First-principles data

[PBE0@PBE] Cs2SiF6 (space group Fm-3m): calculated smallest direct gap = 10.27 eV
[BEEF-vdW] ScTaZr6 (space group P-6m2): formation energy = 0.05 eV/atom
[PET-OMat-S (machine-learned potential)] Fe4PtNi (space group P6/mmm): volume = 11.3 Å³/atom
[DFT (PBEsol)] WGe4C5 (space group R3m, #160): formation energy = 0.47 eV/atom
[MACE-MPA-0 (machine-learned potential)] MnAl (space group P4/mmm, #123), ε_[001] = -2.25%, uniaxial: energy relative to the unstrained cell = 2.159 meV/atom, uniaxial stress, positive in tension = -2.154 GPa
[r2SCAN+D3(BJ)] AgAuS (space group Ima2), P1 order with 50% unlike pairs: density = 8.385 g/cm³, mean distance to the nearest neighbour = 2.384 Å, lattice constant a = 8.096 Å, lattice constant b = 8.021 Å, lattice constant c = 8.219 Å [measured: AgAuS (petrovskaite): density = 9.44 g/cm³ (X-ray density)]
[r2SCAN meta-GGA] Y3Sc2GaN6 (space group Pmm2, #25), using the Y3Sc2InN6 cell parameters: calculated smallest direct gap = 0.836 eV
[HSE06 hybrid DFT] CoCrH6 (space group R-3) (remark: doubtful: it includes the strain energy of another functional's geometry): formation energy = 0.11 eV/atom
[r2SCAN meta-GGA] TiAg8 (space group I4/mmm, #139): density of states within about 0.2 eV of the Fermi level = 0.516 states/eV per atom, spin polarisation near the Fermi level = 26.99 %, largest spin moment on one atom = 1.394 μB
[HSE12s+SOC] fergusonite LuNbO4 (remark: doubtful): electron effective mass = 1.42 m_e
[HSE06 hybrid DFT] AuInS2 (space group P42/m, #84), (001) in-plane biaxial strain of -0.5%: volume = 34.2 Å³/atom
[AM05] Ti2PSb (space group P63/mmc, #194), ε_[11-20] = +2%, uniaxial: reflectance at 589 nm = 43.27 %, refractive index at 589 nm = 3.521, extinction coefficient at 589 nm = 2.095, refractive index at 193 nm = 1.273, extinction coefficient at 193 nm = 2.377